| Crystal | Symmetry | Method | Result |
|---|---|---|---|
| triclinic Sr5Ti2N6 | P-1 | DFT-r2SCAN | VB1–VB2 splitting 0.08 eV |
| hexagonal Sc3RuGa3Ge2 | P-62m | DFT-r2SCAN | magnitude of CQ(Ru) 31.0 MHz; frequency of the uppermost Ru NQR line 9.31 MHz; principal EFG component Vzz at the Ga site -10.9 ×10²¹ V/m²; EFG asymmetry (Ga) 0.35; magnitude of CQ(Ga) 45.1 MHz; frequency of the uppermost Ga NQR line 23.0 MHz |
| tetragonal Cs2NbBr5Cl | I4mm | r2SCAN+rVV10 shifted to the HSE06 gap | theoretical absorption threshold measured from the band-gap energy 0.23 eV; photon energy at which the direct absorption coefficient reaches 10 μm⁻¹ 3.00 eV; absorption coefficient at 589 nm from direct transitions 0.094 per μm; ideal PCE at 0.5 μm absorber thickness (direct transitions only) 5.0 % |
| tetragonal Mg3Rh5P2 | P4/mbm | DFT-r2SCAN | average volume per atom 15 A^3/atom |
| tetragonal KRuO4 (potassium tetraoxoruthenate(VII)) | I4_1/a | DFT-r2SCAN | shortest Ru–O bond length 1.72 angstrom; shortest K–O bond length 2.79 angstrom |
| ScTiPt2Cu2Al2 | P-4m2 | DFT-r2SCAN | E_f -0.8 eV per atom |
| Cu3TiS4 | P-43m | DFT-r2SCAN | L* (CIELAB colour) 66; CIE a* 8; yellowness (b*) -14; CIE 1976 a,b chroma 16 |
| orthorhombic SrNi5B2 | Immm | DFT-r2SCAN | E_f -0.2 eV per atom |